{"formula": "an O vacancy with added H near the interface of amorphous Hf0.5Zr0.5O2 on amorphous SiO2", "case": "0.3 Å into the amorphous Hf0.5Zr0.5O2 from interface 1", "xc": "HSE", "remark": "one site in one model; a metastable level; this method missed its lab check", "thermodynamic transition level ε(+1/0) relative to the valence band maximum of amorphous Hf0.5Zr0.5O2 [eV]": 4.59}